In experiments on bulk Cu0.75Ni0.25 (alloy, Fm-3m), the band gap is 0 eV (metallic, no gap). At the HSE06 level, a (11-20)-oriented Cu₃Ni surface (P-6m2) (5.0-Å-thick slab) shows a calculated band gap of 0.0 eV.
According to optPBE-vdW, neutral V_{In} (site 1 of 2) in CaIn₂O₆Sn (R3) (supercell of 30 atoms) has a net spin moment of the cell of 3 μB.
In experiments on undoped Mg3V2O8 (Cmce), the optical gap is 3.85 eV (fundamental absorption boundary, optical absorption). At the r²SCAN level, Au substituting for V in Mg3V2O8 (Cmce) (1 in 4) (remark: doubtful: the moment doesn't fit the electron count, so bands are partly filled on this k-mesh) shows a calculated widest gap near the Fermi level of 1.636 eV and a calculated gap between filled and empty levels of 0.000 eV.
According to r²SCAN, a (0 0 1)-oriented AuLa₂ surface (Pnma) (18.8-Å-thick slab) has a surface energy of 0.8 J/m2.
At the HSE06 level, Pb_{Bi} in BiCsO₂ (C2/c) (1 of 8 replaced) shows a lattice constant a of 8.395 Å, a lattice constant b of 9.683 Å, a lattice constant c of 5.999 Å, a mean distance from the doped site to its 4 nearest neighbours of 2.213 Å and a change in volume per atom of 0.347 %.
According to r²SCAN, the (100) surface of PbB2Se4 (I422) (3.7 Å film) has a calculated band gap of 1.0 eV.
According to HSE06, Pt5Zn2Al (Pbam) has a calculated band gap of 0.0 eV.
According to HSE06, BaSi (Pnma) has a calculated band gap of 0.0 eV.
At the PET-OMAD-S (machine-learned potential) level, neutral V_{Mg} in AlMgRu₄Sc₂ (P4/mmm) (32-atom cell, chemical potentials of the pure elements) shows a defect formation energy of 3.3 eV.
At the rVV10 level, As₂Sb₂Se₃ (C2/m) shows a lattice constant a of 6.988 Å, a lattice constant b of 4.049 Å, a lattice constant c of 13.43 Å, a density of 5.596 g/cm³, a mean distance to the nearest neighbour of 2.810 Å and a mean distance from Se to its 6 nearest neighbours of 3.078 Å.
According to HSE06, a (1 0 0)-oriented Bi₂CsF₇ surface (Cmmm) (10.9-Å-thick slab) has an electron affinity of 2.4 eV.
According to optPBE-vdW, a (1 1 0)-oriented CaS₃Sn₂ surface (I4/mmm) (11.4-Å-thick slab) has an electron affinity of 3.0 eV.
According to BEEF-vdW, Ta_{Zr} in CaCu₂Zr (P4/mmm) (1 of 8 replaced) (remark: doubtful: it includes the strain energy of another functional's geometry) has a substitution energy of 1.1 eV.
At the BEEF-vdW level, a (001) surface slab of BiNiSe (thickness ≈ 9 Å, As substituted for the outermost Bi) shows a density of states within about 0.2 eV of the Fermi level of 0.549 states/eV per atom.
At the HSE06 level, AuCu₂ (I4/mmm) shows a calculated band gap of 0.0 eV.
At the optB88-vdW level, Hg₃Te₅Zn₂ (Imm2) shows a calculated band gap of 0.0 eV.